gaseous Hf(GeH3)Cl3⁺, doublet, cation of: trichloro(germyl)hafnium; ωB97X-D3(BJ); Hf–Ge interatomic distance: 2.948 Å; central atom–ligand distance d(Hf–Cl): 2.281 Å; Cl–Hf–Cl interatomic angle: 118 °; minimum Cl-Hf-Ge angle: 97 °; largest angle subtended at Hf by Cl and Ge: 98 °